Simulation summary

* Sr$_2$CaAsBr$_3$ (#123): r2SCAN heat of formation -2.15 eV per atom
* cerium tritelluride (CeTe$_3$) (#63): PBE+D3(BJ) heat of formation -0.98 eV per atom
* r-BN (R3m): rVV10 (remark: doubtful: it includes the strain energy of another functional's geometry) heat of formation -1.33 eV per atom [experiment: formation enthalpy = -1.283 eV/atom (r-BN (rhombohedral), 298 K, derived from measured w-BN to r-BN transformation enthalpy, transformation enthalpy calorimetry)]
* ZrTi4N5 (I4/m): PW91 (remark: doubtful: it includes the strain energy of another functional's geometry) heat of formation -1.96 eV per atom